## HfO$_{2}$ in the tetragonal P42/nmc phase with 3.12% yttrium and 3.12% vanadium substitution on the cation sublattice, zero pressure, one Hf$_{30}$YVO$_{64}$ SQS
HSE06 hybrid DFT results
remark: not checked against measurements; the tetragonal cell is distorted, and is tetragonal only on average
min(a$_{pc}$, b$_{pc}$, c$_{pc}$): 5.072 Å
pseudocubic lattice parameter b$_{pc}$, with a$_{pc}$ ≤ b$_{pc}$ ≤ c$_{pc}$: 5.088 Å
longest pseudocubic lattice parameter: 5.218 Å

## HfO$_{2}$:(Al,Ta) in the polar Pca2₁ phase, on 6.25% and 6.25% of cation sites respectively, epitaxial constraint: polar phase (001), biaxial strain -2%, orientation of lowest energy for this phase, 1 SQS, Hf$_{28}$Al$_{2}$Ta$_{2}$O$_{64}$
DFT-LDA results
remark: not checked against measurements
min(a$_{pc}$, b$_{pc}$, c$_{pc}$): 4.842 Å
pseudocubic lattice parameter b$_{pc}$, with a$_{pc}$ ≤ b$_{pc}$ ≤ c$_{pc}$: 5.075 Å
longest pseudocubic lattice parameter: 5.190 Å

## orthorhombic antipolar HfO$_{2}$ (space group No. 61, Pbca) containing aluminum on 9.38% and phosphorus on 9.38% of its cation sites, zero pressure, one Hf$_{26}$Al$_{3}$P$_{3}$O$_{64}$ SQS
GGA-PBEsol results
remark: not checked against measurements
min(a$_{pc}$, b$_{pc}$, c$_{pc}$): 4.936 Å
pseudocubic lattice parameter b$_{pc}$, with a$_{pc}$ ≤ b$_{pc}$ ≤ c$_{pc}$: 5.098 Å
longest pseudocubic lattice parameter: 5.185 Å

## Y,Ta:HfO$_{2}$, orthorhombic Pbcn, 6.25% Y + 6.25% Ta on cation sites, epitaxial constraint: polar phase (001), biaxial strain -2%, orientation of lowest energy for this phase, 1 SQS, Hf$_{28}$Y$_{2}$Ta$_{2}$O$_{64}$
GGA-PBEsol results
remark: not checked against measurements
min(a$_{pc}$, b$_{pc}$, c$_{pc}$): 4.929 Å
pseudocubic lattice parameter b$_{pc}$, with a$_{pc}$ ≤ b$_{pc}$ ≤ c$_{pc}$: 5.130 Å
longest pseudocubic lattice parameter: 5.738 Å

## antipolar orthorhombic (Pbca) HfO$_{2}$ doped with 6.25 cat.% Gd, charge-compensated by oxygen vacancies on 1.56% of the O sites, epitaxial constraint: polar phase (111), biaxial strain 0%, orientation of lowest energy for this phase, 1 SQS, Hf$_{30}$Gd$_{2}$O$_{63}$
r2SCAN meta-GGA results
remark: not checked against measurements
min(a$_{pc}$, b$_{pc}$, c$_{pc}$): 5.058 Å
pseudocubic lattice parameter b$_{pc}$, with a$_{pc}$ ≤ b$_{pc}$ ≤ c$_{pc}$: 5.090 Å
longest pseudocubic lattice parameter: 5.243 Å

## orthorhombic antipolar Hf$_{0.5}$Zr$_{0.5}$O$_{2}$ (space group No. 61, Pbca) containing yttrium on 6.25% and tantalum on 6.25% of its cation sites, epitaxial constraint: polar phase (001), biaxial strain -2%, orientation of lowest energy for this phase, 1 SQS, Hf$_{14}$Zr$_{14}$Y$_{2}$Ta$_{2}$O$_{64}$
r2SCAN meta-GGA results
remark: not checked against measurements
min(a$_{pc}$, b$_{pc}$, c$_{pc}$): 4.960 Å
pseudocubic lattice parameter b$_{pc}$, with a$_{pc}$ ≤ b$_{pc}$ ≤ c$_{pc}$: 5.167 Å
longest pseudocubic lattice parameter: 5.259 Å

## antipolar orthorhombic (Pbca) ZrO2 with Ga on 6.25% of the cation sites and compensating vacancies on 1.56% of the O sites, clamped to the polar phase's (111) plane at +1% biaxial strain, in its own lowest orientation, one quasi-random Zr30Ga2O63 cell
DFT-LDA results
remark: not checked against measurements
min(a$_{pc}$, b$_{pc}$, c$_{pc}$): 4.998 Å
pseudocubic lattice parameter b$_{pc}$, with a$_{pc}$ ≤ b$_{pc}$ ≤ c$_{pc}$: 5.050 Å
longest pseudocubic lattice parameter: 5.209 Å

## monoclinic (P21/c) Hf0.25Zr0.75O2 with Al on 12.5% of the cation sites and compensating vacancies on 3.12% of the O sites, stress-free, one quasi-random Zr21Hf7Al4O62 cell
DFT-LDA results
remark: not checked against measurements
min(a$_{pc}$, b$_{pc}$, c$_{pc}$): 5.001 Å
pseudocubic lattice parameter b$_{pc}$, with a$_{pc}$ ≤ b$_{pc}$ ≤ c$_{pc}$: 5.132 Å
longest pseudocubic lattice parameter: 5.168 Å